First-principles data

BaGeTeO6 (P312), (0001) surface
functional: r²SCAN+rVV10
surface energy: 1.07 J/m²

Zr₄CuP (P4/mcc)
functional: DFT (r2SCAN)
root-mean-square Fermi velocity: 2.94 10⁵ m/s
plasma frequency along a: 2.55 eV
plasma frequency along b: 2.55 eV
plasma frequency along c: 3.74 eV

KCo2P2 (I4/mmm)
functional: anisotropic Eliashberg theory in r²SCAN
superconducting temperature by anisotropic Eliashberg theory in r2SCAN, with any correction for spin-orbit coupling: 0.0 K

CuZn₂InS₄ (Pmn2₁), (120) face
functional: DFT (r2SCAN)
surface energy: 0.51 J/m²

V₁₂CrSi₃ (Pmmm)
functional: DFT (r2SCAN)
computed band gap: 0.00 eV

V₂GaN (P6₃/mmc)
functional: DFT (PBEsol)
logarithmic mean energy of the phonons that couple: 33.6 meV
London penetration depth without defects: 55 nm
coherence length without defects: 144 nm
spread of the superconducting gap over the Fermi surface: 81 %
product of λ and the phonons' mean square energy: 948 meV²

ZnBeO₂ (I4̄2d)
functional: DFT (r2SCAN)
electronic permittivity by r2SCAN: 3.57

RhAu₇ (Fm3̄m)
functional: DFT (r2SCAN)
energy of formation: 0.07 eV per atom

Cs₄Rb₂O (P2₁/m)
functional: r²SCAN, from the optical spectrum
plasma energy of the free electrons: 1.49 eV

MgZn2-type DyMg₂
functional: r²SCAN, with independent particles
film's extinction coefficient k at 193 nm: 1.80
film's refractive index n at 193 nm: 0.50

AuPS₄ (P1̄)
functional: r²SCAN with independent particles and HSE06's gap, at 589 nm
birefringence at 589 nm, if that lies below the direct gap: 1.030
refractive index at 589 nm, if that lies below the direct gap: 2.80

Pr₅GeSi₂ (I4/mcm)
functional: r²SCAN, from the optical spectrum
plasma energy of the free electrons: 2.04 eV

CdZn2Te3 (Cc)
functional: Boltzmann equation in r²SCAN+rVV10
share of the lattice thermal conductivity that is tunnelling between modes at 300 K by the Boltzmann equation in r2SCAN: 2.03 %
ratio of the best direction's lattice thermal conductivity to the worst's at 300 K by the Boltzmann equation in r2SCAN: 1.14
lattice thermal conductivity in its worst direction at 300 K by the Boltzmann equation in r2SCAN: 5.47 W/(m K)
mean width of the phonons, as a share of their frequency, in r2SCAN with dispersion forces at 300 K: 1.3 %
mean lattice thermal conductivity at 300 K by the Boltzmann equation in r2SCAN: 5.88 W/(m K)

Sr₃Hg₂ (P4/mbm), (210) face
functional: DFT (r2SCAN)
work function: 2.60 eV

MnAl₂Si (P4₂/mnm), (112) face, spin-unpolarized
functional: DFT (r2SCAN)
surface energy: 1.91 J/m²

NaAlTe₂ (I4/mcm)
functional: Boltzmann equation in r²SCAN+rVV10
share of the lattice thermal conductivity that is tunnelling between modes at 300 K by the Boltzmann equation in r2SCAN: 13.79 %
ratio of the best direction's lattice thermal conductivity to the worst's at 300 K by the Boltzmann equation in r2SCAN: 3.78
lattice thermal conductivity in its worst direction at 300 K by the Boltzmann equation in r2SCAN: 0.53 W/(m K)
mean width of the phonons, as a share of their frequency, at 300 K by the Boltzmann equation in r2SCAN: 6.74 %
mean lattice thermal conductivity at 300 K by the Boltzmann equation in r2SCAN: 1.03 W/(m K)

Zn₂Si₂BiAs₃ (C2)
functional: r²SCAN's bands fitted to HSE06's (with spin-orbit coupling)
band gap of the bands used, in HSE06 with spin-orbit coupling: 0.92 eV

Ag₂HgSiSeS₃ (Cm)
functional: r²SCAN+rVV10
shear modulus: 15 GPa
Young's modulus: 40 GPa

Bi₂TiO₅ (Cmc2₁), (310) face
functional: r²SCAN+rVV10
surface energy: 0.81 J/m²

Sr₂AgIn₃ (P3m1), (011̄2) face
functional: DFT (r2SCAN)
remark: perhaps lowered by a distortion
surface energy: 0.62 J/m²

Mg2HgCdS4 (I-42m)
functional: AMSET without the carriers' screening of phonons (r²SCAN's bands fitted to HSE06's, with spin-orbit coupling)
share of polar phonons in the pure crystal's scattering of holes at 600 K: 95 %
ratio of the best axis's peak power factor with holes at 600 K by AMSET to the worst axis's at that doping: 1.4
peak power factor with holes at 600 K by AMSET along the best axis: 9.1 μW/(cm K²)
conductivity with 10¹⁹ holes per cm³ at 600 K by AMSET: 5 S/cm
mobility with 10¹⁹ holes per cm³ at 600 K by AMSET: 3 cm²/(V s)

sodium thallide (Cmcm)
functional: r²SCAN, for the best-conducting or the mean polarisation
energy of the lowest plasmon for the best-conducting or the mean polarisation: 9.54 eV

Ta₃C₂ (P3̄m1)
functional: DFT (r2SCAN)
volume: 12.8 Å³ per atom

Ag₂GeSeS₂ (Cmc2₁)
functional: ensemble Monte Carlo (on r²SCAN's valleys corrected by HSE06)
mean velocity of electrons over their first 50 nm at 100 kV/cm: 2.82 10⁷ cm/s
drift velocity of electrons at 100 kV/cm: 0.68 10⁷ cm/s

Sr₃AgZn (P2₁/m), (100) face
functional: DFT (PBEsol)
surface energy: 0.46 J/m²

ordered Ga₀.₁₂₅Al₀.₈₇₅P (F4̄3m)
functional: r²SCAN+rVV10
shear modulus: 52 GPa
Young's modulus: 131 GPa

Co₂Te₃O₈ (C2/c)
functional: r²SCAN+U+rVV10
density: 5.59 g/cm³
energy above competing phases: -23 meV/atom

YBiCr₂O₈ (F222)
functional: r²SCAN+U with the gap of HSE06, with independent particles
film's extinction coefficient k at 365 nm: 0.17
film's refractive index n at 365 nm: 2.32

CoIn4 (Im-3m)
functional: G0W0 from r²SCAN
lifetime of electrons at 2 eV by G0W0: 5.8 fs
inelastic mean free path of electrons at 2 eV by G0W0: 6.5 nm
inelastic mean free path of electrons at 5 eV by G0W0: 2.9 nm
lifetime of holes at 2 eV by G0W0: 5.3 fs
inelastic mean free path of holes at 2 eV by G0W0: 1.9 nm

Al₂SiSe (I4̄2d)
functional: strained cells' levels (r²SCAN, without spin-orbit coupling)
holes' deformation potential: 0.9 eV

MoOs₃ (Pm3̄m)
functional: DFT (r2SCAN)
bulk modulus: 381 GPa

GaSiTe (R-3m)
functional: DFT (r2SCAN)
electronic permittivity by r2SCAN: 8.84